Simulation summary

chalcopyrite lithium indium telluride by LAK → cell parameter a 6.587 angstrom, length of lattice vector c 12.932 angstrom [observed: a = 6.418, c = 12.498 Å (chalcopyrite)]